Calculated properties

Task: estimate the LDA result for ScInGa2O6 (space group Cm) (+2% biaxial strain in the (001) plane, other dimensions held).
Answer: electron band mass 0.24 m₀